Calculated properties

bare Cu(111), surface Cu atom (bonded to 9 Cu, and to C and W of the adsorbate; 0.1 Å above the adsorbate-free surface's top heavy atom; one of 2 alike) beside reacted W(CO)6 (split into C5O5W (on Cu) and CO (on Cu)), coverage 1.14 per nm² / RPBE ΔSCF on r2SCAN+rVV10 geometries (remark: its lab check passed, but had no case like this; other products may be lower) / binding energy of the Cu 2p3/2 photoemission line (zero at the Fermi level, calibrated using one measured line) 932.75 eV / Cu 2p3/2 BE shift from the substrate signal -0.06 eV